Computed values

r²SCAN gives Al9Co2Y (space group P6/mmm) an interband ε2 (0.5 eV) of 39, an interband ε2 (0.75 eV) of 33, an interband ε2 (1 eV) of 29, an interband ε2 (1.25 eV) of 33, an interband ε2 (1.5 eV) of 45 and an interband ε2 (2 eV) of 31.
r²SCAN gives NiGeSe (space group P21/c) an interband ε2 (3 eV) of 19 and an interband ε2 (5 eV) of 8.2.
r²SCAN predicts that SnGa2In8 (space group C2/m) has an interband ε2 (3 eV) of 5.6 and an interband ε2 (5 eV) of 1.3.
r²SCAN gives La2NiPtC (space group P4/mmm) an interband ε2 (3 eV) of 9.7 and an interband ε2 (5 eV) of 7.8.
r²SCAN+rVV10 predicts that NaCl-type holmium polonide has an interband ε2 (0.5 eV) of 12, an interband ε2 (0.75 eV) of 6.1, an interband ε2 (1 eV) of 4.8, an interband ε2 (1.25 eV) of 4.3, an interband ε2 (1.5 eV) of 4.7 and an interband ε2 (2 eV) of 3.7.
r²SCAN gives Pt2Ta4C (space group Fd-3m) an interband ε2 (3 eV) of 14 and an interband ε2 (5 eV) of 12.
r²SCAN predicts that CrMn2Rh (space group P4/mmm) has an interband ε2 (3 eV) of 17 and an interband ε2 (5 eV) of 11.
r²SCAN predicts that GaFeCo2 (space group P4/mmm) has an interband ε2 (0.5 eV) of 20, an interband ε2 (0.75 eV) of 19, an interband ε2 (1 eV) of 37, an interband ε2 (1.25 eV) of 30, an interband ε2 (1.5 eV) of 27 and an interband ε2 (2 eV) of 31.
r²SCAN gives Hf4InSnB2 (space group P-6m2) an interband ε2 (0.5 eV) of 32, an interband ε2 (0.75 eV) of 39, an interband ε2 (1 eV) of 24, an interband ε2 (1.25 eV) of 24, an interband ε2 (1.5 eV) of 22 and an interband ε2 (2 eV) of 13.
r²SCAN predicts that V6GeSb (space group Pm-3) has an interband ε2 (0.5 eV) of 67, an interband ε2 (0.75 eV) of 48, an interband ε2 (1 eV) of 42, an interband ε2 (1.25 eV) of 47, an interband ε2 (1.5 eV) of 37 and an interband ε2 (2 eV) of 31.
r²SCAN predicts that Ti4Zr3 (space group P63/m) has an interband ε2 (3 eV) of 16 and an interband ε2 (5 eV) of 7.1.
r²SCAN predicts that Cu6ZrY (space group Pmm2) has an interband ε2 (3 eV) of 11 and an interband ε2 (5 eV) of 8.1.
r²SCAN gives WTaB3 (space group Cmcm) an interband ε2 (0.5 eV) of 69, an interband ε2 (0.75 eV) of 63, an interband ε2 (1 eV) of 61, an interband ε2 (1.25 eV) of 56, an interband ε2 (1.5 eV) of 46 and an interband ε2 (2 eV) of 29.
r²SCAN predicts that Rh2Ca3Ba2 (space group C2/m) has an interband ε2 (3 eV) of 9.1 and an interband ε2 (5 eV) of 2.6.
r²SCAN gives silver tellurate (space group Pbam) an interband ε2 (0.5 eV) of 0.44, an interband ε2 (0.75 eV) of 0.63, an interband ε2 (1 eV) of 1.5, an interband ε2 (1.25 eV) of 1.6, an interband ε2 (1.5 eV) of 1.6 and an interband ε2 (2 eV) of 2.0.
r²SCAN predicts that Pt4Y2Ge3Sb (space group P-4m2) has an interband ε2 (3 eV) of 12 and an interband ε2 (5 eV) of 9.5.
r²SCAN gives AuAgScY (space group F-43m) an interband ε2 (3 eV) of 5.0 and an interband ε2 (5 eV) of 6.4.
r²SCAN predicts that In2PdPr (space group I4mm) has an interband ε2 (3 eV) of 15 and an interband ε2 (5 eV) of 7.9.
r²SCAN predicts that ScZr3Rh4 (space group Pmmm) has an interband ε2 (3 eV) of 10 and an interband ε2 (5 eV) of 13.
r²SCAN predicts that InIrRhZr (space group I-4m2) has an interband ε2 (0.5 eV) of 18, an interband ε2 (0.75 eV) of 14, an interband ε2 (1 eV) of 15, an interband ε2 (1.25 eV) of 16, an interband ε2 (1.5 eV) of 16 and an interband ε2 (2 eV) of 24.
r²SCAN gives Pt2LuSi2 (space group I4/mmm) an interband ε2 (3 eV) of 10 and an interband ε2 (5 eV) of 7.9.
r²SCAN predicts that Ga5CuCa6 (space group Cmmm) has an interband ε2 (0.5 eV) of 52, an interband ε2 (0.75 eV) of 25, an interband ε2 (1 eV) of 15, an interband ε2 (1.25 eV) of 14, an interband ε2 (1.5 eV) of 13 and an interband ε2 (2 eV) of 11.
r²SCAN gives Ga2InAu4 (space group R-3m) an interband ε2 (0.5 eV) of 80, an interband ε2 (0.75 eV) of 73, an interband ε2 (1 eV) of 59, an interband ε2 (1.25 eV) of 33, an interband ε2 (1.5 eV) of 22 and an interband ε2 (2 eV) of 15.
r²SCAN predicts that Zr3MgAs4 (space group Cmmm) has an interband ε2 (0.5 eV) of 16, an interband ε2 (0.75 eV) of 12, an interband ε2 (1 eV) of 9.8, an interband ε2 (1.25 eV) of 9.4, an interband ε2 (1.5 eV) of 12 and an interband ε2 (2 eV) of 15.